DFT results

When silver on the gallium site (Ag_Ga) in CuAu-ordered GaAlAs2 [P-4m2] (an ordered alloy) is calculated with r2SCAN with HSE06 band edges (remark: a further charge may be stable), the q_max (stable charge states) is 0.00 e and the q_min (lowest stable charge state) is -2 e.
When indium on the tin site (In_Sn) in alpha-SnO is calculated with HSE (remark: this method missed its lab check), the q_max (stable charge states) is 0.00 e and the q_min (lowest stable charge state) is -1 e.
We ran DD-RSH-CAM on Ag on Cd's site in zinc-blende CdS [F-43m] (remark: a charge may not be stable; a lower state may be missing; a further charge may be stable; this method missed its lab check) and found that its q_max (stable charge states) is 1 e and its q_min (lowest stable charge state) is -1 e.
We ran r2SCAN with HSE06 band edges on Cd on Al's site in InAl7N8 [Cm] (an ordered alloy, on the 2a site with 4 N neighbours at a mean 1.91 Å) (remark: a further charge may be stable; this method missed its lab check) and found that its q_max (stable charge states) is 0.00 e and its q_min (lowest stable charge state) is -1 e.